Calculated properties

formula	symmetry	case	functional	remark	result
low-density a-InGaZnO<sub>4</sub> model with ρ = 5.53 g·cm⁻³	-	O atom (bonded to 3 Ga at 1.88 to 1.90 Å), non-defective cell, melt-quench realization 6	r2SCAN with semicore states	such values missed their lab check; a learned potential made the glass	electric quadrupole coupling constant C_Q of the O-17 nucleus 5.15 MHz
conversion of adsorbed CCHCH(O)CHCC and adsorbed oxygen into adsorbed CCHCH(O)CCC and adsorbed OH on Ru(10-11)	-	-	optB88-vdW//rev-vdW-DF2	the same calculation in rev-vdW-DF2 missed its lab check; the barrier may be too low, as DFT didn't follow the whole path	activation barrier with respect to the separately adsorbed reactants 1.77 eV
Re(0001) with 8.6 F per nm² on its terrace	-	etch step *ReO3 + *F → ReO3F(g) (the Re is an adatom, and takes F from the terrace), 1.05 nm² cell	r2SCAN+rVV10	not checked against measurements; a higher saddle may lie on the way; other bonds change too	activation energy E<sub>a</sub> 0.98 eV; barrier for the reverse step, starting from the adsorbed products 0.95 eV; overall activation barrier including product desorption (maximum energy increase from any state to a subsequent one) 3.05 eV
SiCl<sub>4</sub> on the (101) surface of α-cristobalite SiO<sub>2</sub> carrying 4.9 OCH<sub>3</sub> groups per nm²	-	non-dissociative adsorption, θ = 0.61 nm⁻²	HSE06-D3//r2SCAN+rVV10	not checked against measurements; distant slab atoms move, so it may depend on the cell's size; at best metastable, as a reacted form is lower in r2SCAN+rVV10	adsorption energy, defined as E(adsorbate/surface) − E(surface) − E(free adsorbate) -0.43 eV
gas-phase reaction ReO3Me → ReO2Me + O	-	-	CCSD(T)//PBE0-D3(BJ)	not checked against measurements; a ground state's spin is unsure	reaction enthalpy for bond cleavage at 298 K 635.3 kJ mol⁻¹
electron-induced dipolar dissociation of gaseous GeH(CF<sub>3</sub>) into GeH⁺ and CF<sub>3</sub>⁻	-	-	PBE0-D3(BJ)//ωB97X-D3(BJ)	not checked against measurements	thermochemical onset at 0 K 8.90 eV
aqueous conversion of [Sn(C2H4O2)(OH)(H2O)2]⁺ (distorted seesaw, singlet, ligand bound by 1 carboxyl O, protonated at carboxyl O) to [Sn(C2H3O2)(H2O)2]⁺ (pyramidal, with the ion at the apex, singlet, ligand bound by 2 carboxyl O)	-	balanced by liquid water; ligand, in any protonation state: acetate	PBE0-D3(BJ)/SMD//B3LYP-D4 with no outer waters	not checked against measurements	ΔG°(25 °C) -7.9 kJ mol⁻¹
reaction Ti(N(CH3)2)3Cp(g) + Si2Cl6(g) + 4 H2(g) → TiSi2(s) + 3 CH3NCH2(g) + 5/2 C2H4(g) + 6 HCl(g)	-	-	ωB97M(2) with measured sublimation enthalpies and rev-vdW-DF2's formation energy of the solid	the same calculation in ωB97M-V missed its lab check	reaction enthalpy at 298 K 7.89 eV
AlCl3 adsorbed on fluorinated β-Ga2O3(010), with 2.9 terminal F and 8.7 bridging F per nm²	-	coverage 0.73 per nm², intact	r2SCAN+rVV10	not checked against measurements; the surface is metastable, as it has a lower form	adsorption energy referenced to half a gas-phase Al<sub>2</sub>Cl<sub>6</sub> molecule -1.83 eV
protonolysis channel of the gas-phase WF<sub>6</sub> + CH<sub>3</sub>CH(CH<sub>3</sub>)OH reaction leading to W(CH<sub>3</sub>CH(CH<sub>3</sub>)O)F<sub>5</sub> + HF	-	-	CCSD(T)//ωB97X-D3(BJ)	the same calculation in ωB97M-V missed its lab check on transition metals' reaction enthalpies	Δ<sub>r</sub>H(298 K) -37.6 kJ mol⁻¹
CoSi2	Fm-3m	slip by [100] on (001), between atomic planes 1.33 Å apart	r²SCAN	not checked against measurements	unstable stacking energy, atoms relaxed only perpendicular to the fault plane 2098 mJ/m²; normalised shear displacement at the peak of the γ-line, out-of-plane relaxation only 0.27; maximum restoring stress, relaxation along the plane normal only 23.72 GPa
a-InZnO (In:Zn = 1:1)	-	36 Zn atoms, non-defective cell, melt-quench realization 3	r²SCAN	such values missed their lab check; a learned potential made the glass	overall mean magnitude of the ⁶⁷Zn NMR quadrupolar coupling C_Q 18.9 MHz; average absolute ⁶⁷Zn NQCC (C_Q) across the 26 sites bonded to 4 O atoms 20.3 MHz; average absolute ⁶⁷Zn NQCC (C_Q) across the 10 sites bonded to 5 O atoms 15.5 MHz
Pca2₁ Hf<sub>0.5</sub>Zr<sub>0.5</sub>O<sub>2</sub> with Sc on 3.12% and Ta on 3.12% of the cation sites	-	fully relaxed Hf<sub>15</sub>Zr<sub>15</sub>ScTaO<sub>64</sub> supercell, one special quasi-random structure	r2SCAN+rVV10	-	volume per cation 33.38 Å³; ⟨δ<sub>polar</sub>⟩ of the anions from fluorite sites 0.286 Å
GaN	P6<sub>3</sub>mc	H_i at a pure-edge threading dislocation with b = 1/3⟨11-20⟩, Burgers vector 1/3⟨11-20⟩, line along [0001], glide plane (1-100), core structure: 5/7 ring, one defect per 10.4 Å of line	HSE06 on r2SCAN geometries	the same calculation in r2SCAN missed its lab check in Si	dislocation binding energy (positive = attractive), E<sub>F</sub> at 51% of the gap above the VBM, charge 0 at the core and +1 in the bulk 2.45 eV; defect–dislocation binding energy for q = +1, positive for attraction 2.41 eV; defect–dislocation binding energy for q = -1, positive for attraction 4.36 eV
gas-phase dissociative ionization e⁻ + AlH(NEtMe2) → AlH⁺ + NEtMe2 + 2 e⁻	-	-	CCSD(T)//ωB97X-D3(BJ)	not checked against measurements	thermochemical onset at 0 K 9.05 eV
amorphous InGaZnO_x (In/Ga/Zn molar ratio 2/1/1)	-	In atom (bonded to 5 O; to 6 O without the defect; 3.91 Å from the defect) at an O vacancy holding one H (charge +1; as H on metal; the missing O was bonded to 2 Ga and 1 Zn; nearest metals Ga at 1.9 Å, Zn at 1.9 Å, Ga at 2.4 Å, Ga at 2.4 Å and Ga at 3.4 Å)	HSE06 on r2SCAN geometries	such values missed their lab check, which had only other elements; a learned potential made the glass	quadrupole coupling constant C_Q of ¹¹⁵In 310 MHz
gas-phase dissociation Si(CH2Ph)(OMe)3 → Si(CH2Ph)(OMe)2 + OCH3	-	-	ωB97M-V//ωB97X-D3(BJ)	not checked against measurements	BDE at 0 K 5.27 eV
Pt(111) with a 0.25 ML oxygen adlayer	-	-	r2SCAN+rVV10	the program warned about an electronic state; the added element's arrangement is assumed	work function Φ 5.88 eV
Al<sub>3</sub>Sc	Pm-3m	P<sub>i</sub> diffusion, highest-energy TS for 3D migration, P coordination: 3 Al + 2 Sc	r²SCAN	rough, from a coarse k-mesh	defect relaxation volume 31.2 Å³
ZnO (wurtzite), Ca content 8.33% of cation sites	-	(0001) monodomain film, in-plane biaxial strain +2%, a single quasi-random Zn<sub>44</sub>Ca<sub>4</sub>O<sub>48</sub> configuration	r²SCAN	not checked against measurements	second-order elastic constant C11 192 GPa; second-order elastic constant C12 115 GPa; second-order elastic constant C13 101 GPa; second-order elastic constant C33 152 GPa; second-order elastic constant C44 42 GPa
gas-phase dissociative ionization e⁻ + InMe(OEt) → In(OEt) + CH3⁺ + 2 e⁻	-	-	ωB97M-V//ωB97X-D3(BJ)	not checked against measurements	thermochemical onset at 0 K 10.40 eV
gaseous FeCpCl(CO)⁺	-	quartet, cation of: carbonylchloro(cyclopentadienyl)iron	PBE0-D3(BJ)//ωB97X-D3(BJ)	-	doublet–quartet electronic energy gap (E<sub>D</sub> − E<sub>Q</sub>) 0.42 eV; E<sub>el</sub>(S = 5/2) − E<sub>el</sub>(S = 3/2) 0.54 eV
HBr/chlorinated m-HfO<sub>2</sub>(-111) with 2.3 terminal + 6.9 bridging Cl nm⁻²	-	non-dissociative adsorption, θ = 0.76 nm⁻²	r2SCAN+rVV10	-	shortest Br-H···Cl hydrogen bond length, from adsorbate H to acceptor Cl 2.28 Å; largest change in d(Br–H) from the free to the adsorbed molecule 0.020 Å
amorphous WO3 with 4.1 OH per nm² (a model of tungsten's native oxide)	-	reaction O-H* + MoO2Br2 → O-MoO2Br* + HBr, 1.46 nm² cell	ωB97M-V//r2SCAN+rVV10	not checked against measurements; one patch of a glass that a learned potential made	adsorbed-product state energy with respect to the isolated reactants -0.34 eV; ΔE<sub>rxn</sub> (separated reactants → separated products) -0.10 eV; by-product desorption energy 0.23 eV